Calculated properties

Crystal & Case & Method & Remark & Result \\
\hline
11 atomic planes of B1 TaN(111), Ta-terminated, between CsCl-type NiAl(110) electrodes & listed from the bottom up, matched at 8:11:8 surface cells, strained by up to 2.4%, each crystal's close-packed rows turned from the last one's by 8° then 8° & RPBE & the same calculation in r2SCAN missed its lab check; an idealized interface; a layer is distorted or partly rebuilt; a lower structure may exist & work of adhesion between the TaN and the upper NiAl 3.45 J/m^2 \\
coincidence interface of Al(111) with Ti(0001) & matched at 13:12 surface cells, rotated by 16.1°, Ti strained by 0.2% and 0.2% & r2SCAN+rVV10 & the same calculation in r2SCAN missed its lab check; an idealized interface; a lower structure may exist; the misfit has moved into the conductor & W$_{adh}$ 3.49 J/m^2; work of separation along the original interface plane, each face keeping its interfacial atoms 3.97 J/m^2 \\
C11b WSi2(110) / one sheet of graphene / C11b WSi2(110) junction & listed from the bottom up, matched at 4:13:4 surface cells, strained by up to 1.2%, each crystal's close-packed rows turned from the last one's by 16° then 16°, taking the sheet's zigzag rows & rev-vdW-DF2 & the same calculation in r2SCAN missed its lab check; an idealized interface; a lower structure may exist & work of adhesion (between the graphene and the upper WSi2) 0.45 J/m² \\
coincidence interface of Rh(111) with N-terminated TiN(111) & matched at 16:13 surface cells, rotated by 13.9°, TiN strained by -0.4% and -0.4% & r2SCAN & this method missed its lab check; an idealized interface & W$_{adh}$ 2.13 J/m^2 \\
coincidence interface of Si-terminated CoSi2(111) with N-terminated wurtzite AlN(000-1) & matched at 9:13 surface cells, rotated by 13.9°, AlN strained by 0.7% and 0.7% & RPBE & the same calculation in r2SCAN missed its lab check; an idealized interface; depends a little on the partner's thickness & W$_{adh}$ 2.67 J/m^2 \\
the fcc Cu(111) / 7 atomic planes of Ta-terminated rock-salt TaN(111) / 4 atomic planes of hcp Ru(0001) / fcc Cu(111) junction & listed from the bottom up, matched at 13:9:12:13 surface cells, strained by up to 1.6%, each crystal's close-packed rows turned from the last one's by 14° then 30° then 16°, the two leads aligned & RPBE & the same calculation in r2SCAN missed its lab check; an idealized interface; a lower structure may exist & work of adhesion per unit area between the lower copper crystal and TaN 3.24 J/m^2; work of adhesion (between the TaN and the Ru) 5.12 J/m²; W$_{ad}$ (Ru/upper Cu) 2.55 J/m^2 \\
structure with 4 atomic layers of bcc tantalum (110) sandwiched between fcc aluminum (111) leads & listed from the bottom up, matched at 6:5:6 surface cells, strained by up to 3.1%, each crystal's close-packed rows turned from the last one's by 19° then 19°, the two leads twinned & r2SCAN & this method missed its lab check; an idealized interface & W$_{ad}$ (Ta/upper Al) 3.48 J/m^2 \\
coincidence interface of B20 CoSi(001) with Ti-terminated TiN(111) & matched at 6:15 surface cells, rotated by 0°, TiN strained by 1.5% and -2.4% & RPBE & the same calculation in r2SCAN missed its lab check; an idealized interface; the interface was relaxed in a higher electronic state; its electronic or magnetic state is unsure & W$_{adh}$ 3.46 J/m^2 \\
Ta-terminated NaCl-type TaN(111)/fcc Rh(111) heterostructure & listed from the bottom up, matched at 3:4 surface cells, strained by up to 0.1%, each crystal's close-packed rows turned from the last one's by 30° & PBEsol & the same calculation in r2SCAN missed its lab check; an idealized interface & work of adhesion (W$_{adh}$) between the lower TaN slab and the upper rhodium slab 6.13 J/m^2 \\
coincidence interface of Al3Sc(111) with Ti-terminated TiN(111) & matched at 1:4 surface cells, rotated by 0°, TiN strained by -3.4% and -3.4% & RPBE & the same calculation in r2SCAN missed its lab check; an idealized interface; the partner is strained, as a thick film wouldn't be & W$_{adh}$ 3.43 J/m^2 \\
Rh/ZrN/Rh trilayer of fcc Rh(111) and rock-salt ZrN(001), the ZrN being 4 atomic planes thick & listed from the bottom up, matched at 5:3:5 surface cells, strained by up to 1.6%, each crystal's close-packed rows turned from the last one's by 14° then 14°, the two leads aligned & PBEsol & the same calculation in r2SCAN missed its lab check; an idealized interface & W$_{a}$ of the upper Rh/ZrN interface 2.45 J/m^2 \\
coincidence interface of Mo(110) with Ti(0001) & matched at 15:14 surface cells, rotated by 0.4°, Ti strained by 1.4% and -0.6% & r2SCAN+rVV10 & the same calculation in r2SCAN missed its lab check; an idealized interface; the partner has distorted & W$_{adh}$ 5.33 J/m^2 \\
the D023 Al3Zr(114) / 7 atomic planes of Ta-terminated rock-salt TaN(111) / D023 Al3Zr(114) junction & listed from the bottom up, matched at 1:7:1 surface cells, strained by up to 3.5%, each crystal's close-packed rows turned from the last one's by 26° then 26°, the two leads aligned & RPBE & the same calculation in r2SCAN missed its lab check; an idealized interface & work of adhesion between the TaN and the upper Al$_{3}$Zr 3.23 J/m^2 \\
fcc Rh(111) / 4 atomic planes of fcc Al(111) / fcc Rh(111) junction & listed from the bottom up, strained by up to 3.2%, close-packed rows parallel, the two leads aligned & RPBE & the same calculation in r2SCAN missed its lab check; an idealized interface & W$_{ad}$ (Al/upper Rh) 4.29 J/m^2 \\
Mo(110)/Rh(111) bcc/fcc interface & listed from the bottom up, matched at 5:6 surface cells, strained by up to 2.2%, each crystal's close-packed rows turned from the last one's by 19° & RPBE & the same calculation in r2SCAN missed its lab check; an idealized interface & Mo/Rh work of adhesion, Mo lower and Rh upper 4.05 J/m^2 \\
coincidence interface of Cu(111) with Ru(0001) & matched at 13:12 surface cells, rotated by 16.1°, Ru strained by -2.7% and -2.7% & RPBE & the same calculation in r2SCAN missed its lab check; an idealized interface & W$_{adh}$ 2.55 J/m^2 \\